Task: estimate the TASK result for Cl (space group No. 64) (at 1.5 GPa) (remark: doubtful).
Answer: me* 3.38 m_0

Q: What does HSE06 hybrid DFT give for HgS (space group No. 160)?
A: The me* is 0.04 m_0.
Measurements on HgS (β, F-43m) find an electron mass of 0.028 m_e.

Q: What does OFR2 give for MnNiCd₆ (space group No. 139) (at 12 GPa)?
A: The magnetization M is 0.00 μB per atom.

Task: estimate the r2SCAN meta-GGA result for NiCu₂Sn₄ (space group No. 166) ((0001) biaxial strain, ε = -3%).
Answer: density of states within about 0.2 eV of the Fermi energy 0.374 states/eV per atom, strain energy 18.36 meV atom⁻¹ and avg. in-plane stress (+ = tension) -5.112 GPa

Q: What does r2SCAN meta-GGA give for Cu2B2S3Se (space group Pc)?
A: The calculated Eg is 1.80 eV.

Task: estimate the r2SCAN meta-GGA result for Sr₂LuFeO₆ (space group No. 225) (remark: not the ground state).
Answer: unit cell dimension a 7.976 angstrom, ρ_calc 6.572 g/cm^3, mean nearest-neighbor separation 2.074 angstrom, d_min(Lu–first shell) 2.138 angstrom and longest Lu bond length in the first coordination shell 2.138 angstrom

Q: What does HSE06 hybrid DFT give for spinel ZnGa2O4 (space group Fd-3m)?
A: The calculated Eg is 4.35 eV.

Task: estimate the DFT-LDA result for AgNbWO6 (space group P-421m) (remark: doubtful).
Answer: orientationally averaged effective hole mass (harmonic average) 3.269 m_0

Q: What does DFT (PBEsol) give for ordered Cd₀.₅Zn₀.₅S (space group No. 156) ((0001) biaxial strain, ε = +2%)?
A: The lattice strain perpendicular to the (0001) planes is -1.476 %.

Q: What does r2SCAN meta-GGA give for Co4PtNi4 (space group I4/mmm) (-2.4% uniaxial strain along [100])?
A: The unit cell dimension c is 3.621 angstrom, the ρ_calc is 11.07 g/cm^3, the mean nearest-neighbor separation is 2.391 angstrom, the d_min(Ni–first shell) is 2.414 angstrom, the longest Ni bond length in the first coordination shell is 2.596 angstrom and the ⟨ε⊥⟩ is 0.699 %.

Q: What does HSE06 hybrid DFT give for V5AuC2 (space group Immm)?
A: The formation energy is -0.45 eV per atom.

Q: What does r2SCAN meta-GGA give for BeZn₃SSe₃ (space group No. 8)?
A: The orientationally averaged effective hole mass (harmonic average) is 0.353 m_0.